Simulation summary

[r2SCAN+rVV10//rev-vdW-DF2] the reaction CoCp(CO)2(g) + 1/2 CH3OH(g) → Co(s) + CpH(g) + 1/2 HCHO(g) + 2 CO(g) (remark: this method missed its lab check, putting depositions too far uphill): electronic energy of reaction = 2.35 eV, ΔG_rxn (200 °C, each gas at 1 bar) = 0.76 eV, ΔG_rxn (300 °C, each gas at 1 bar) = 0.47 eV, ΔG_rxn (400 °C, each gas at 1 bar) = 0.19 eV
[RPBE//rev-vdW-DF2] reaction Cu(hfac)(cod)(g) + 3/2 [Al(CH3)2Cl]2(g) + 10 H2(g) → CuAl(s) + 2 Al(CH3)3(g) + cod(g) + CH3CCH(g) + C2H4(g) + 3 HCl(g) + 2 H2O(g) + 6 HF(g), cod: 1,5-cyclooctadiene, hfac: hexafluoroacetylacetonate (remark: this method missed its lab check, putting depositions too far uphill): electronic energy of reaction = 0.24 eV, ΔG_rxn (200 °C, each gas at 1 bar) = -2.63 eV, ΔG_rxn (300 °C, each gas at 1 bar) = -3.42 eV, ΔG_rxn (400 °C, each gas at 1 bar) = -4.19 eV
[RPBE//rev-vdW-DF2] reaction Ni(iPr-dad)2(g) + 24 N2O(g) → Ni(s) + 12 CO2(g) + 4 HCN(g) + 14 H2(g) + 24 N2(g), iPr-dad: 1,4-diisopropyl-1,4-diazabutadiene (remark: this method missed its lab check, putting depositions too far uphill): electronic energy of reaction = -48.60 eV, ΔG_rxn (200 °C, each gas at 1 bar) = -72.27 eV, ΔG_rxn (300 °C, each gas at 1 bar) = -76.34 eV, ΔG_rxn (400 °C, each gas at 1 bar) = -80.49 eV
[optB88-vdW//rev-vdW-DF2] the reaction Ru(cymene)(chd)(g) + 2/3 O3(g) → Ru(s) + cyclo[C(C(CH2)(CH3))CHCHC(CH3)CHCH](g) + C6H6(g) + 2 H2O(g), chd: 1,3-cyclohexadiene, cymene: p-cymene (remark: this method missed its lab check, putting depositions too far uphill): electronic energy of reaction = -5.38 eV, ΔG_rxn (200 °C, each gas at 1 bar) = -7.34 eV, ΔG_rxn (300 °C, each gas at 1 bar) = -7.73 eV, ΔG_rxn (400 °C, each gas at 1 bar) = -8.12 eV
[optB88-vdW//rev-vdW-DF2] reaction 1/2 [ScBr3]2(g) + 7/2 Si2Cl6(g) → ScSi(s) + 3 SiBrCl3(g) + 3 SiCl4(g) (remark: this method missed its lab check, putting depositions too far uphill): electronic energy of reaction = 1.55 eV, ΔG_rxn (200 °C, each gas at 1 bar) = 0.38 eV, ΔG_rxn (300 °C, each gas at 1 bar) = 0.17 eV, ΔG_rxn (400 °C, each gas at 1 bar) = -0.03 eV
[r2SCAN+rVV10//rev-vdW-DF2] reaction Mo((CH3)3CN)2(N(CH3)2)2(g) + 2 AlH3(N(CH3)3)(g) → Mo(s) + 2 AlH3(g) + 6 CH3NCH2(g) + 3 C2H6(g) (remark: this method missed its lab check, putting depositions too far uphill): electronic energy of reaction = 8.59 eV, ΔG_rxn (200 °C, each gas at 1 bar) = 1.66 eV, ΔG_rxn (300 °C, each gas at 1 bar) = 0.39 eV, ΔG_rxn (400 °C, each gas at 1 bar) = -0.87 eV
[rev-vdW-DF2] reaction Cu(hfac)2(g) + HCOOH(g) → Cu(s) + 2 Hhfac(g) + CO2(g), Hhfac: hexafluoroacetylacetone (enol), hfac: hexafluoroacetylacetonate (remark: this method missed its lab check, putting depositions too far uphill): electronic energy of reaction = -1.04 eV, ΔG_rxn (200 °C, each gas at 1 bar) = -1.88 eV, ΔG_rxn (300 °C, each gas at 1 bar) = -2.05 eV, ΔG_rxn (400 °C, each gas at 1 bar) = -2.21 eV
[rev-vdW-DF2] conversion of gaseous Pt(CH₃)₂(CO)₂ + H₂ into solid Pt and gaseous 2 CO + 2 CH₄ (remark: this method missed its lab check, putting depositions too far uphill): electronic energy of reaction = -0.78 eV, ΔG_rxn (200 °C, each gas at 1 bar) = -1.93 eV, ΔG_rxn (300 °C, each gas at 1 bar) = -2.17 eV, ΔG_rxn (400 °C, each gas at 1 bar) = -2.40 eV